Simulation summary

Calculations on the etch step *ZrF4 + *O + HF(g) + HF(g) → *ZrF4-F + *O-H + HF(g) (HF splitting its H-F bond over ZrF4 and O, with a second HF as the proton's relay) on fluorinated monoclinic ZrO2(-111), with 18.0 F per nm² (at a site with one Zr that starts bonded to O at 1.97, O at 1.99, O at 2.24, F at 2.02, F at 2.07, F at 2.16 and F at 2.36 Å, 1.33 nm² cell) with r²SCAN+rVV10 (remark: the surface is metastable, as it has a lower form) yield a ZPE correction to Ea (adsorbed state → TS) of -0.07 eV, a ZPE correction to the transition-state energy relative to the separated reactants of 0.09 eV, a ZPVE correction to ΔE_coads of the two molecules in the pre-reaction state of 0.15 eV and a change in zero-point energy from isolated reactants to isolated products of 0.11 eV.
Calculations on the ligand transfer Cl* + Sn(acac)2 → acac* + SnCl(acac), which hands acac to a top Mg atom (originally bonded to 5 Cl) on MgCl2(10-14) (1.56 nm² cell) with r²SCAN+rVV10 yield a ΔZPE of activation from the adsorbed state of 0.00 eV, a zero-point energy correction to the transition-state energy, relative to the separated reactants of 0.00 eV, a ZPVE correction to the adsorption energy before reaction of 0 eV and a change in zero-point energy from the separated reactants to the separated products of 0.00 eV.
Calculations on the ligand transfer F* + SiHCl(CH3)2 → Cl* + SiHF(CH3)2, which hands Cl to a top Zr atom (originally bonded to 6 F) on ZrF₄ (β polymorph), (100) surface (1.54 nm^2 surface supercell) with r²SCAN+rVV10 yield a ΔZPE of activation from the adsorbed state of 0.00 eV, a zero-point energy correction to the transition-state energy, relative to the separated reactants of 0.04 eV, a ZPVE correction to the adsorption energy before reaction of 0.04 eV and a change in zero-point energy from the separated reactants to the separated products of 0.00 eV.
With r²SCAN+rVV10, we obtain for the etch step *AlF2 + *F → AlF3(g) (the Al is an adatom, and takes F from the terrace) on Al(111) with 3.6 F/nm² on the terrace (1.10 nm^2 surface supercell) a ZPVE correction to the reaction barrier of -0.02 eV and a ZPE correction to the reaction energy toward the non-interacting products of 0.00 eV.
With r²SCAN+rVV10, we obtain for the reaction O-Zr(C5H5)(NMe2)2* + H2O → O-Zr(C5H5)(NMe2)(OH)* + HNMe2 (co-reactant's ligand exchange; following O-H* + ZrCp(NMe2)3 → O-Zr(C5H5)(NMe2)2* + HNMe2; the grafted Zr is bonded to one O of the surface) on α-cristobalite SiO₂(101) surface with a single-silanol density of 4.9 nm⁻² (periodic surface cell, 1.63 nm²) a zero-point vibrational energy (ZPVE) correction to the barrier height, measured from the adsorbed state of -0.05 eV, a zero-point energy correction to the transition-state energy relative to the separated reactants of 0.07 eV, a change in zero-point energy on adsorption, before reaction of 0.12 eV and a zero-point correction to ΔE_rxn, from the separated reactants to the separated products of 0.08 eV.
With r²SCAN+rVV10, we obtain for the etch step (*Si)GeHF2 → *SiH + GeF2(g) (GeF2 leaving) on Si(111) capped by a monolayer of H, one on each topmost Si (1.15 nm^2 surface supercell) a ZPVE correction to the reaction barrier of -0.06 eV and a ZPE correction to the reaction energy toward the non-interacting products of -0.05 eV.
With r²SCAN+rVV10, we obtain for the reaction Ge (adatom) + Sb (top layer) → Ge (top layer) + Sb (adatom) (an adatom's exchange into the top layer) on clean Si(001)-(2×1) surface with Sb as the topmost atomic layer (periodic surface cell, 2.36 nm²) a ZPE correction to Ea of -0.01 eV and a zero-point vibrational energy (ZPVE) correction to the reaction energy of 0.01 eV.
With r²SCAN+rVV10, we obtain for the etch step *OH + *OH → *O + H2O(g) (H2O forming from OH and a neighbouring OH; once the site has reacted with 2 HCl) on (100)-oriented NiO with a clean surface (1.38 nm^2 surface supercell) (remark: no Hubbard U; the initial surface may have a lower form) a ZPVE correction to the reaction barrier of -0.01 eV and a ZPE correction to the reaction energy toward the non-interacting products of -0.08 eV.
Calculations on the etch step (*N)SiF3 + H2O(g) → *NH + SiF3(OH)(g) (H2O breaking the last Si-N back bond; once the site has reacted with 2 HF) on β-Si₃N₄(0001) surface with 6.0 OH groups and 6.0 NH groups per nm² (supercell cross-section 1.50 nm²) with r²SCAN+rVV10 (remark: the surface is metastable, as it has a lower form) yield a ZPE correction to Ea (adsorbed state → TS) of -0.08 eV, a ZPE correction to the transition-state energy relative to the separated reactants of 0.02 eV, a change in zero-point energy upon adsorption, before reaction of 0.1 eV and a change in zero-point energy from isolated reactants to isolated products of 0.05 eV.
With r²SCAN+rVV10, we obtain for the etch step (*Ge)2(*SiF)GeF + HF(g) → (*Ge)(*SiF)GeF2 + *GeH (HF breaking the Ge-Ge back bond) on Si₀.₅Ge₀.₅(100)-(2×1), with one F on each dimer atom (1.22 nm^2 surface supercell) (remark: one random arrangement of the alloy) a ΔZPE of activation from the adsorbed state of -0.13 eV, a zero-point energy correction to the transition-state energy, relative to the separated reactants of -0.05 eV, a ZPVE correction to the adsorption energy before reaction of 0.07 eV and a zero-point vibrational energy correction to the reaction energy, separated reactants to product of 0.00 eV.
Calculations on the reaction H* + H* → H2(g) (recombinative desorption) at neighbouring atoms of two dimers in one row (Ge-H and Ge-H) on otherwise clean Ge(001)-2×1 (2.56 nm² cell) with r²SCAN+rVV10 yield a ZPE correction to Ea of -0.11 eV and a difference in zero-point energy between the separated products and the reactant state (products minus reactant) of -0.13 eV.
With r²SCAN+rVV10, we obtain for the reaction SiCl2(g) + H* → SiHCl2* (insertion in a surface bond) at a surface C atom at a step's edge on H-terminated 4H-SiC(0001) with bilayer steps (periodic surface cell, 2.62 nm²) a zero-point vibrational energy (ZPVE) correction to the barrier height, measured from the adsorbed state of -0.09 eV, a zero-point energy correction to the transition-state energy relative to the separated reactants of -0.07 eV, a change in zero-point energy on adsorption, before reaction of 0.02 eV and a zero-point vibrational energy (ZPVE) correction to the reaction energy of the product relative to the separated reactants of 0.02 eV.
Calculations on the reaction MoO2Cl* → MoO2* + Cl* (further dissociation; following MoO2Cl2 → MoO2Cl* + Cl*; the grafted Mo is bonded to three Ir of the surface) on bare Ir(111) surface (periodic surface cell, 1.02 nm²) with r²SCAN+rVV10 yield a ZPE correction to Ea of -0.02 eV and a zero-point vibrational energy (ZPVE) correction to the reaction energy of -0.01 eV.
Calculations on the reaction O-H* + InMe3 → O-InMe2* + CH4 (first ligand exchange) on hydroxylated α-Al2O3(0001), with 15.3 bridging OH per nm² (1.37 nm² cell) with r²SCAN+rVV10 yield a zero-point vibrational energy (ZPVE) correction to the barrier height, measured from the adsorbed state of -0.14 eV, a zero-point energy correction to the transition-state energy relative to the separated reactants of -0.08 eV, a change in zero-point energy on adsorption, before reaction of 0.07 eV and a zero-point correction to ΔE_rxn, from the separated reactants to the separated products of 0.00 eV.
Calculations on the reaction OH* + MeSO3H → O3SMe* + H2O (surface group's replacement) on hydroxylated MgO (111) surface carrying 13.1 bridging OH per square nanometre (periodic surface cell, 0.91 nm²) with r²SCAN+rVV10 (remark: the saddle covers only a later part of the step; the saddle may be that of another motion) yield a zero-point correction to the activation barrier, from the start of the path of -0.01 eV and a zero-point energy correction to the transition-state energy relative to the separated reactants of 0.01 eV.
Calculations on the etch step CCl4(g) → CCl3 (on 2 Re) + Cl (on 3 Re), where the CCl3 is held only through its Cl, with no bond from its C to the surface (CCl4 breaking its C-Cl bond) on bare Re(0001) surface (1.05 nm^2 surface supercell) with r²SCAN+rVV10 yield a ΔZPE of activation from the adsorbed state of -0.02 eV, a zero-point energy correction to the transition-state energy, relative to the separated reactants of -0.03 eV and a ZPVE correction to the adsorption energy before reaction of -0.01 eV.